Simulation summary

Fe solute atom at the Σ9 (114) symmetric tilt grain boundary about the [1-10] axis in body-centred cubic Mo, one solute atom per 0.84 nm²
functional: RPBE
remark: only its sign in r2SCAN was checked against measurements
Rice-Wang change in the work of separation per solute atom (negative if embrittling) (solute left where the cleavage finds it): 0.15 eV

Cl at the Σ9 (111)/(-1-15)[1-10] asymmetric tilt grain boundary in fcc Cu, one solute atom per 1.00 nm²
functional: RPBE
remark: only its sign in r2SCAN was checked against measurements
Rice-Wang change in the work of separation per solute atom (negative if embrittling) (solute at its most stable site on either fracture surface): -3.13 eV